Calculated properties

Crystal  Symmetry  Case  Theory  Remark  Result
low-density a-InGaZnO4 (ρ = 4.75 g/cm³)  -  O atom (bonded to 2 In and 2 Zn; 2.98 Å from the defect) at an O vacancy holding two H (charge +2; as one H on metal and a hydroxyl; the missing O was bonded to 2 In, 1 Ga and 1 Zn; nearest metals Ga at 1.9 Å, In at 2.2 Å, In at 2.6 Å, Zn at 2.6 Å and Zn at 3.5 Å)  LAK on r²SCAN geometries  such values missed their lab check; a learned potential made the glass  quadrupole coupling C_Q of ¹⁷O -2.00 MHz
MeNHNH2 adsorbed on hydroxylated α-Al2O3(0001), with 15.3 bridging OH per nm²  -  coverage 0.73 per nm², intact  RPBE-D3//r²SCAN+rVV10  not checked against measurements  adsorption energy (negative if bound) -0.72 eV
SiH2(NEt2)2 adsorbed on β-Si3N4(0001) with 6.0 F and 6.0 NH per nm²  -  non-dissociative adsorption, θ = 0.67 nm⁻²  ωB97M-V//r²SCAN+rVV10  not checked against measurements  adsorption energy (negative if bound) -0.83 eV
gas-phase reaction Si(OiPr)4 + H2O → Si(OH)(OiPr)3 + iPrOH  -  -  ωB97M(2)//PBE0-D3(BJ)  not checked against measurements  reaction enthalpy at 298 K 9.5 kJ/mol
non-crystalline In–Ga–Zn oxide with [In]:[Ga]:[Zn] = 2:3:1  -  In atom (bonded to 6 O; 3.97 Å from the defect) at an O vacancy holding one H (charge -1; as H on metal; the missing O was bonded to 2 In, 1 Ga and 1 Zn; nearest metals In at 1.5 Å, In at 1.8 Å, In at 2.6 Å, In at 2.8 Å and Ga at 3.4 Å)  HSE06 on r²SCAN geometries  such values missed their lab check, which had only other elements; a learned potential made the glass; metals trap two of the electrons, and in HSE06 such forms are almost never as stable as charge +1  quadrupole coupling C_Q of ¹¹⁵In 246 MHz
Hf0.5Zr0.5O2 (Pbcn, SG 60) with magnesium at 3.12% of cation sites, charge neutrality being kept by oxygen vacancies at 1.56% of oxygen sites  -  0 GPa, Zr16Hf15MgO63 quasirandom supercell, single configuration  DFT (r2SCAN)  not checked against measurements  energy relative to the polar Pca21 phase 62.0 meV per formula unit
NH2 on an amorphous HfO2 film surface with [OH] = 6.7 nm⁻²  -  coverage 0.84 per nm², reacted: NH3 (with H from the surface, on Hf)  ωB97M-V//r²SCAN+rVV10  not checked against measurements; one small patch, and a learned potential made the glass; other products may be lower  reactive adsorption energy from the gas (negative if exothermic) -0.84 eV
gas-phase dissociative electron attachment e⁻ + InMe2(OMe) → InMe2 + OCH3⁻  -  -  PBE0-D3(BJ)//ωB97X-D3(BJ)  not checked against measurements  thermochemical threshold energy at 0 K 1.79 eV
one Ag atom on free-standing pristine monolayer h-BN, at 6% biaxial tension  -  -  rev-vdW-DF2 on r²SCAN+rVV10 geometries  the same calculation in r2SCAN+rVV10 missed its lab check  binding energy (at its deepest site, against the free atom, positive if bound) 0.22 eV; energy relative to the free atom (at the transition state for passing through) 6.10 eV
reaction Si(CH3)2(N(CH3)2)* → N(CH3)2* + Si(CH3)2* on W(110)  -  -  r²SCAN+rVV10//rev-vdW-DF2  not checked against measurements  reaction energy (each species adsorbed separately) -0.13 eV
AlSb  F-43m  coherent twin boundary on (111), a rotation twin, under 3% compressive strain along the plane's normal, counting the work against that constant stress  PBEsol on r²SCAN geometries  -  step in an electron's potential energy across the fault (going towards the cation face) 0.008 eV
Si dangling bond (backed by two Si and one O) with As in place of the Si near the interface of HfO2/SiO2 on Si(001)  -  0.6 Å deep in Si, interface 1, top SiO2/Si(001) interface  DFT (r2SCAN)  one site in one model; one charge is only metastable; the same calculation in HSE06 missed its lab check  transition level above valence band of Si (0/-1) 1.07 eV; transition level above valence band of Si (0/-2) 0.98 eV; transition level above valence band of Si (-1/-2) 0.88 eV